Computed values

| Compound | Space group | Case | Method | Defect formation energy [eV] |
|---|---|---|---|---|
| Sr4Ir6O19 | I23 | neutral O vacancy, O-rich | DFT (r2SCAN) | 1.06 |
| tetragonal Pt$_{3}$Cd$_{7}$ | I4/mmm | neutral Pt-site vacancy (VPt), under platinum-rich conditions | DFT (r2SCAN) | 0.92 |